DFT results

According to MS1, a (10-11)-cut slab of magnesium diboride (about 11 Å thick, with aluminum in place of the outermost magnesium) has a density of states within about 0.2 eV of the Fermi level of 0.222 states/eV per atom.